First-principles data

pseudowollastonite-type SrGeO3 in C2/c
functional: r2SCAN
remark: without LO-TO splitting
ω_max(Γ): 895 cm^-1

barium tin phosphide Ba3SnP3 in P2_1/c, No. 14
functional: r2SCAN+rVV10
remark: without LO-TO splitting
ω_max(Γ): 332 cm^-1

strontium hafnium sulfide Sr2HfS4 in Pbam, No. 55
functional: r2SCAN
remark: without LO-TO splitting
ω_max(Γ): 337 cm^-1

α-MoO3 in Pnma
functional: r2SCAN+D4
remark: without LO-TO splitting
ω_max(Γ): 1061 cm^-1
expt.: highest zone-centre phonon 995 cm⁻¹ (α, orthorhombic, powder, Raman-active modes only, Raman scattering)